First-principles data

compound & symmetry & system & theory & remark & result \\
\hline
Co$_3$IrSi$_8$ & Cmmm & - & SevenNet-l3i5 (machine-learned potential) & - & lowest optical phonon at the zone centre (negative if imaginary) 36.36 cm⁻¹ \\
MnFe$_2$ & P$\bar{3}$m1 & -3% (0001) biaxial strain & PET-OMat-S (machine-learned potential) & - & lowest optical phonon at the zone centre (negative if imaginary) 136.5 cm⁻¹ \\
Hg$_6$S$_2$Se$_3$Te & P3m1 & - & LDA & - & lowest optical phonon at the zone centre (negative if imaginary) 14.80 cm⁻¹ \\
cubic lead(II) titanate & - & - & PET-MAD-S 1.6 (machine-learned potential) & - & lowest optical phonon at the zone centre (negative if imaginary) -168.2 cm⁻¹ \\
MoWS4 & P-6m2 & - & PBE+D3(BJ) & - & lowest optical phonon at the zone centre (negative if imaginary) 33.84 cm⁻¹ \\
WMoZn12 & R-3m & - & MACE-MPA-0 (machine-learned potential) & - & lowest optical phonon at the zone centre (negative if imaginary) 61.16 cm⁻¹ \\
nickelous bromide (NiBr$_2$) & R$\bar{3}$m & +1.6% (0001) biaxial strain & vdW-DF-C09 & doubtful: differences from other cells or methods may come from unequal k-meshes, smearings or other settings & lowest optical phonon at the zone centre (negative if imaginary) 109.8 cm⁻¹ \\
TiSiC2 & R3m & - & r2SCAN & - & lowest optical phonon at the zone centre (negative if imaginary) 180.5 cm⁻¹; mean electronic relative permittivity 11.58; long-wavelength refractive index (mean over directions) 3.403 \\
RuPdSi4 & R-3m & - & PET-OMat-S (machine-learned potential) & - & lowest optical phonon at the zone centre (negative if imaginary) 59.31 cm⁻¹ \\
lithium hexafluorophosphate (LiPF$_6$) & R$\bar{3}$ & +2% (0001) biaxial strain & PBE & - & lowest optical phonon at the zone centre (negative if imaginary) 43.40 cm⁻¹; mean electronic relative permittivity 1.832; long-wavelength refractive index (mean over directions) 1.354; birefringence (extraordinary less ordinary index) 0.000 \\
HfW$_3$C$_4$ & P$\bar{4}$3m & - & PET-OMAD-S (machine-learned potential) & - & lowest optical phonon at the zone centre (negative if imaginary) 84.23 cm⁻¹ \\
YNbN$_2$S & P$\bar{6}$m2 & [0001] axis strained uniaxially by +1% & MACE-MPA-0 (machine-learned potential) & - & lowest optical phonon at the zone centre (negative if imaginary) 57.82 cm⁻¹ \\
rocksalt lanthanum monoarsenide & Fm$\bar{3}$m & -3.6% (001) biaxial strain & LDA & - & lowest optical phonon at the zone centre (negative if imaginary) 96.01 cm⁻¹ \\
B2 rubidium iodide & - & -2% (001) biaxial strain & PBEsol & - & lowest optical phonon at the zone centre (negative if imaginary) 67.84 cm⁻¹ \\
ScIn$_2$AlO$_6$ & R3 & - & vdW-DF-C09 & - & lowest optical phonon at the zone centre (negative if imaginary) 149.4 cm⁻¹ \\
HfRe$_2$ & P6$_3$/mmc & (0001) in-plane biaxial strain of +1.5%, no out-of-plane cell relaxation & SevenNet-l3i5 (machine-learned potential) & - & lowest optical phonon at the zone centre (negative if imaginary) 54.76 cm⁻¹ \\
Pt$_2$TiCu$_9$ & P4/mmm & - & MACE-MPA-0 (machine-learned potential) & - & lowest optical phonon at the zone centre (negative if imaginary) 69.37 cm⁻¹ \\
ordered GaTe$_{0.5}$Se$_{0.5}$ & P6$_3$mc & - & rev-vdW-DF2 & - & lowest optical phonon at the zone centre (negative if imaginary) 21.00 cm⁻¹ \\
wurtzite BeTe & P63mc & - & PBE & - & lowest optical phonon at the zone centre (negative if imaginary) 67.92 cm⁻¹ \\
Zn$_4$SO$_7$ & F$\bar{4}$3m & - & PET-MAD-S 1.6 (machine-learned potential) & - & lowest optical phonon at the zone centre (negative if imaginary) -46.15 cm⁻¹ \\
ordered KTa$_{0.5}$Nb$_{0.5}$O$_3$ & P4/mmm & - & PBE & - & lowest optical phonon at the zone centre (negative if imaginary) -215.7 cm⁻¹ \\
Pb$_2$SnTi$_3$O$_9$ & P$\bar{3}$m1 & - & PBEsol & - & lowest optical phonon at the zone centre (negative if imaginary) -169.0 cm⁻¹ \\
ordered W$_{0.5}$Mo$_{0.5}$SSe & - & 2D sheet, biaxially strained in plane by +0.8% & GFN1-xTB (tight binding) & - & lowest optical phonon at the zone centre (negative if imaginary) 57.26 cm⁻¹ \\
TiSn$_3$O$_8$ & Immm & [100] axis strained uniaxially by -3% & PET-MAD-S 1.6 (machine-learned potential) & - & lowest optical phonon at the zone centre (negative if imaginary) 95.09 cm⁻¹ \\